When Mg2Zn3S5 (R3m) (+3% biaxial strain in the (0001) plane, other dimensions held) is calculated with DFT-PBE, the electron effective mass is 0.19 m_e.

When tetragonal LuYAl₂O₆ (P4/mmm) (pressurized to 6 GPa) is calculated with DFT-PBEsol, the electron effective mass is 0.44 m_e.

We ran DFT-PBEsol on monoclinic ZrGeSi₂O₈ (C2/m) and found that its electron effective mass is 0.86 m_e.

We ran r2SCAN+rVV10 on hexagonal BN (P6̄m2) (biaxially strained by +3% in the (0001) plane) and found that its electron effective mass is 0.79 m_e.

When orthorhombic SnGeS₂ (Cmc2₁) is calculated with rev-vdW-DF2, the electron effective mass is 0.31 m_e.

When trigonal CdBeSSe (P3m1) is calculated with r2SCAN+rVV10, the electron effective mass is 0.19 m_e.

When tetragonal W₃MoO₁₂ (I4mm) is calculated with DFT (LDA) (remark: doubtful), the electron effective mass is 0.22 m_e.

When a sheet of WMoS3Se is calculated with GFN1-xTB (tight binding), the electron effective mass is 0.53 m_e.

We ran DFT-r2SCAN on orthorhombic SnSiO₄ (Cmmm) (pressurized to 6 GPa) and found that its electron effective mass is 0.31 m_e.

We ran DFT-PBE on orthorhombic CaZn₃Te₄ (Amm2) and found that its electron effective mass is 0.12 m_e.

When WMo3S8 (Imm2) (+2% biaxial strain in the (010) plane, other dimensions held) is calculated with GFN1-xTB (tight binding), the electron effective mass is 0.75 m_e.

When monoclinic Sr₂Bi₂O₅ (P2₁/c) is calculated with DFT-PBE, the electron effective mass is 1.05 m_e.

When YNbO4 (P21) is calculated with DFT-PBEsol, the electron effective mass is 1.50 m_e.

When monoclinic W₄Se₅Te₃ (Cm) (biaxially strained by +2.4% in the (100) plane) is calculated with PBE+D3(BJ), the electron effective mass is 0.63 m_e.

When W4S7Se (P3m1) (-2% uniaxial strain along [11-20]) is calculated with GFN1-xTB (tight binding) (remark: doubtful: it relaxed to a cell whose proportions differ from the given one's by over 8%), the electron effective mass is 1.10 m_e.

We ran PBE+D4 on wurtzite AlP (P6₃mc) and found that its electron effective mass is 0.32 m_e.

When Al4Se3S (P3m1) (+2.4% biaxial strain in the (0001) plane, other dimensions held) is calculated with r2SCAN+rVV10, the electron effective mass is 0.48 m_e.

We ran DFT-PBEsol on gamma-Mg₂SiO₄ (ε_biax = -3% in the (001) plane, all other strains zero) and found that its electron effective mass is 0.41 m_e.

When orthorhombic TiWO₅ (Pmn2₁) (ε_biax = +1.6% in the (001) plane, all other strains zero) is calculated with DFT-PBE, the electron effective mass is 0.94 m_e.

When a sheet of SnBiSbTe4 (+2% uniaxial strain in its plane, at right angles to a shortest lattice vector) is calculated with LAK, the electron effective mass is 0.53 m_e.

We ran DFT-PBE on trigonal In₂AlN₃ (P3̄m1) (uniaxial strain ∥ [112̄0]: +2.4%) and found that its electron effective mass is 0.13 m_e.

When triclinic Ba₃SrMo₄O₁₆ (P1) is calculated with DFT-r2SCAN (remark: doubtful), the electron effective mass is 2.55 m_e.

When tetragonal ZnP₄ (P4₁2₁2) (uniaxial strain ∥ [100]: -2.4%) is calculated with DFT-PBEsol (remark: doubtful), the electron effective mass is 0.55 m_e.

We ran mBJ on trigonal MgCd₂ZnS₄ (P3m1) and found that its electron effective mass is 0.30 m_e.